[GGA-PBEsol] ordered Pt5Sn0.5Ge0.5 [P-1]: volume = 15 Å³/atom
[MACE-MPA-0 (machine-learned potential)] Ru2Pt [P-62m]: volume = 14 Å³/atom
[GGA-PBEsol] ordered Sc0.5Al0.5N [I41/amd], at 12 GPa: volume = 9 Å³/atom
[GGA-PBEsol] CsHS3 [P21]: volume = 27 Å³/atom